InMnGaF6 in P312, trigonal, (0001)-plane biaxial strain: -1.5% | r2SCAN (remark: without LO-TO splitting) | highest optical phonon frequency at Γ: 511 cm⁻¹
BiSeO in I4/mmm, tetragonal, uniaxial strain ∥ [001]: +2%, transverse dimensions constant | PBEsol | mean NN distance: 2.361 Å | minimum distance from Se to its nearest neighbors: 2.368 Å | longest Se–neighbour distance in the first coordination sphere: 2.368 Å
Mg2Zn3SSe4 in R3m, rhombohedral | SevenNet-0 (machine-learned potential) | formation energy from the elements: -0.93 eV/atom
HfTaCoNi in Amm2, orthorhombic | PBEsol | bulk modulus B: 203 GPa
YTiMoIr2 in I-4m2, tetragonal | HSE12 | calculated bandgap energy: 0.00 eV
GeSiCSn in Cc, monoclinic, at a pressure of 10 GPa | HISS | calculated bandgap energy: 0.68 eV
Cr3Si in Fm-3m, cubic, -1.6% [001] uniaxial strain | r²SCAN+SOC (remark: doubtful) | magnetization M: 0.50 Bohr magnetons per atom
Mo3B4 in Immm, orthorhombic | PBEsol | DOS near E_F (about ±0.2 eV): 0.425 states/eV per atom | isotropic shear modulus μ (Hill approximation): 192.9 GPa | polycrystalline Young's modulus (Hill): 483.4 GPa | Poisson's ratio from the Hill-averaged bulk and shear moduli: 0.253 | polycrystalline longitudinal sound velocity: 8.394 km/s | polycrystalline transverse sound velocity: 4.827 km/s